DFT results

At the r²SCAN+rVV10 level, Cd incorporated on the Sb sublattice (CdSb) (site 5 of 5) in BiSb5Se3Te6 (P1) (1 out of 10) shows a length of lattice vector a of 4.203 Å, a unit cell dimension b of 11.11 Å, a unit-cell parameter c of 11.23 Å, an average distance from the impurity site to the 6 nearest atoms of 2.951 Å and a relative change in volume per atom of -1.434 %.

According to PBE, Sb incorporated on the Zn sublattice (SbZn) in magnesium zinc oxide (Mg5ZnO6) (P2/m) (1 out of 4) has a length of lattice vector a of 5.291 Å, a unit cell dimension b of 3.047 Å, a unit-cell parameter c of 7.508 Å, an average distance from the impurity site to the 6 nearest atoms of 2.297 Å and a relative change in volume per atom of 4.198 %.

At the PBEsol level, Al incorporated on the Cd sublattice (AlCd) in antiperovskite Ni3CdC (1 out of 8) shows a length of lattice vector a of 3.801 Å, an average distance from the impurity site to the 12 nearest atoms of 2.567 Å and a relative change in volume per atom of -0.825 %.

According to PBE, As incorporated on the Se sublattice (AsSe) in Cd2SSe (P-4m2) (1 out of 8) has a length of lattice vector a of 4.250 Å, a unit-cell parameter c of 6.117 Å, an average distance from the impurity site to the 4 nearest atoms of 2.606 Å and a relative change in volume per atom of -0.122 %.